Computed values

| compound | space group | system | method | remark | E_form [eV/atom] |
|---|---|---|---|---|---|
| VW2N3 | No. 38 | - | GGA-PBE | - | -0.5 |
| ordered ZrGe0.5Si1.5N4 | No. 166 | - | GGA-PBEsol | - | -0.9 |
| Co5NiP3 | No. 38 | - | LAK | doubtful: it includes the strain energy of another functional's geometry | -0.3 |
| InAlO3 | R3c | - | PBEsol+D3 | doubtful: it includes the strain energy of another functional's geometry | -2.4 |
| Sb4SeS2Te3 | Cm | - | rSCAN | doubtful: it includes the strain energy of another functional's geometry | 0.1 |
| LiCd | No. 227 | - | SCAN | doubtful: it includes the strain energy of another functional's geometry | -0.3 |
| Cd2PI | No. 156 | - | GGA-PBEsol | - | -0.3 |
| CuAlHf2O6 | No. 146 | - | GGA-PBE | - | -2.7 |
| ordered Ta0.25Nb0.75N | No. 5 | - | BLYP | doubtful: it includes the strain energy of another functional's geometry | -1.0 |
| GeSi2N4 | No. 11 | - | revTPSS | doubtful: it includes the strain energy of another functional's geometry | -0.8 |
| Cs3OI | P63/mmc | - | GGA-PBE | - | -1.3 |
| ordered W0.5Mo0.5S2 | No. 59 | 2D form, 1-layer slab | SevenNet-l3i5+D3(BJ) (machine-learned potential) | - | -0.9 |